Computed values

A carbon–lanthanum defect pair (C_O–La_Al) in alpha-Al2O3 in R-3c (charge-state-specific ground-state geometry) was studied in DD-r²SCAN (remark: not checked against measurements), where its P_min (q = 0), lowest principal value of the elastic dipole tensor Pij (P > 0 for expansion) equals 30.7 eV, its intermediate eigenvalue of the elastic dipole tensor in charge state 0 (positive for lattice expansion) equals 34.0 eV and its highest principal component of the elastic dipole tensor, P_max (charge state 0, positive for expansion of the host) equals 50.5 eV.
Within r²SCAN, a carbon–scandium defect pair (C_Si–Sc_Si) in 4H-SiC (charge-state-specific ground-state geometry) (remark: not checked against measurements) is found to have a min eig(Pij), elastic dipole tensor, q = -1, EF − E_VBM = 0 (positive for expansion) of -3.1 eV, an elastic dipole tensor, middle principal component, q = -1, EF at VBM, positive if the defect expands the lattice of -1.7 eV and a largest principal value of the elastic dipole tensor in charge state -1 with the Fermi level at the VBM (positive for lattice expansion) of 4.0 eV.
Within r²SCAN, an aluminum–sulfur defect pair (Al_Si–S_O) in low quartz (SiO2) (charge-state-specific ground-state geometry) (remark: not checked against measurements) is found to have a min eig(Pij), elastic dipole tensor, q = +1, EF − E_VBM = 0 (positive for expansion) of -8.5 eV, an elastic dipole tensor, middle principal component, q = +1, EF at VBM, positive if the defect expands the lattice of 0.5 eV and a largest principal value of the elastic dipole tensor in charge state +1 with the Fermi level at the VBM (positive for lattice expansion) of 11.0 eV.
A nitrogen–scandium defect pair (N_O–Sc_Hf) in HfO2 in Pca21 (charge-state-specific ground-state geometry) was studied in HSE (remark: the supercell may bias an open shell's anisotropy; not checked against measurements), where its min eig(Pij), elastic dipole tensor, q = +1, EF − E_VBM = 0 (positive for expansion) equals 0.1 eV, its elastic dipole tensor, middle principal component, q = +1, EF at VBM, positive if the defect expands the lattice equals 6.6 eV and its largest principal value of the elastic dipole tensor in charge state +1 with the Fermi level at the VBM (positive for lattice expansion) equals 12.4 eV.